{"formula": "tetragonal Fe3Mg5H20", "sg": "I-4, tetragonal", "xc": "r2SCAN", "remark": "with a line 76% as strong at 2103 cm⁻¹", "strongest Raman line above 50 cm⁻¹ [cm⁻¹]": 2020}